compound	case	theory	remark	Fermi level position above the SnO VBM where the stable charge state changes between +2 and +1 [eV]	Fermi level position above the SnO VBM where the stable charge state changes between +2 and 0 [eV]
V_O defect in the vicinity of the interface between a-Al2O3 and the (001) surface of SnO	3-coordinated site (all Al) in amorphous Al2O3, 1.5 Å away from interface 2	TASK	one site in one model; one charge is only metastable; a lower structure may be missing; the same calculation in HSE06 missed its lab check	-0.69	-0.64